DFT results

substitutional zinc defect (Zn_In) near the interface of bixbyite In2O3(001) capped with amorphous Al2O3, 3.9 Å past interface 1 into the bixbyite In2O3 by DFT (r2SCAN) (remark: one site in one model; the same calculation in HSE06 missed its lab check) -> transition level above valence band of bixbyite In2O3 (+1/-1) 0.13 eV